Calculated properties

1. CoSc7Cl12 (R-3): r2SCAN ⟨q_Bader⟩(Co) -2.65 e, ⟨q_Bader⟩(Sc) 1.68 e, ⟨q_Bader⟩(Cl) -0.76 e
2. RhCu6Zn (P-6m2): r2SCAN ⟨q_Bader⟩(Rh) -0.45 e, ⟨q_Bader⟩(Cu) 0.02 e, ⟨q_Bader⟩(Zn) 0.31 e
3. Ba3Zn5Sc2O11 (F-43m): r2SCAN ⟨q_Bader⟩(Ba) 1.55 e, ⟨q_Bader⟩(Zn) 1.24 e, ⟨q_Bader⟩(Sc) 2.09 e, ⟨q_Bader⟩(O) -1.36 e
4. Ni4Cu (I4/m): r2SCAN ⟨q_Bader⟩(Ni) -0.01 e, ⟨q_Bader⟩(Cu) 0.02 e
5. Ag2Zn4Al3 (C2/m): r2SCAN ⟨q_Bader⟩(Ag) -0.41 e, ⟨q_Bader⟩(Zn) -0.36 e, ⟨q_Bader⟩(Al) 0.76 e
6. C4H4Br2CuN8O6 (P21/c): r2SCAN+rVV10 ⟨q_Bader⟩(Cu) 1.24 e, ⟨q_Bader⟩(C) 1.09 e, ⟨q_Bader⟩(O) -0.95 e, ⟨q_Bader⟩(N) -0.62 e, ⟨q_Bader⟩(H) 0.23 e, ⟨q_Bader⟩(Br) 2.11 e
7. C10H16N2O9S3 (P-1): r2SCAN+rVV10 ⟨q_Bader⟩(C) 0.47 e, ⟨q_Bader⟩(H) 0.11 e, ⟨q_Bader⟩(O) -1.31 e, ⟨q_Bader⟩(N) -1.28 e, ⟨q_Bader⟩(S) 2.63 e
8. AgV2F12 (P-1): r2SCAN+rVV10 ⟨q_Bader⟩(Ag) 1.37 e, ⟨q_Bader⟩(V) 2.62 e, ⟨q_Bader⟩(F) -0.55 e
9. CuCd2F6 (P42/mnm): r2SCAN+U ⟨q_Bader⟩(Cu) 1.48 e, ⟨q_Bader⟩(Cd) 1.52 e, ⟨q_Bader⟩(F) -0.75 e
10. ScSi4B18C (C2/m): r2SCAN ⟨q_Bader⟩(Sc) 1.77 e, ⟨q_Bader⟩(Si) 1.08 e, ⟨q_Bader⟩(B) -0.25 e, ⟨q_Bader⟩(C) -1.62 e
11. Ti2Cr3Co (R-3m): r2SCAN ⟨q_Bader⟩(Ti) 1.27 e, ⟨q_Bader⟩(Cr) -0.41 e, ⟨q_Bader⟩(Co) -1.30 e
12. Ta6W5Ge (Immm): r2SCAN ⟨q_Bader⟩(Ta) 0.75 e, ⟨q_Bader⟩(W) -0.72 e, ⟨q_Bader⟩(Ge) -0.90 e
13. Sc6Ga3Al (P21/m): r2SCAN ⟨q_Bader⟩(Sc) 1.24 e, ⟨q_Bader⟩(Ga) -1.82 e, ⟨q_Bader⟩(Al) -1.99 e
14. La2Pd8P (Amm2): r2SCAN ⟨q_Bader⟩(La) 1.68 e, ⟨q_Bader⟩(Pd) -0.40 e, ⟨q_Bader⟩(P) -0.18 e
15. Sr2MgIrO6 (I4/m): r2SCAN ⟨q_Bader⟩(Sr) 1.64 e, ⟨q_Bader⟩(Mg) 1.77 e, ⟨q_Bader⟩(Ir) 2.28 e, ⟨q_Bader⟩(O) -1.22 e
16. C11H15N3O6S (P21): r2SCAN+rVV10 ⟨q_Bader⟩(C) 0.56 e, ⟨q_Bader⟩(H) 0.17 e, ⟨q_Bader⟩(O) -1.25 e, ⟨q_Bader⟩(N) -1.24 e, ⟨q_Bader⟩(S) 2.59 e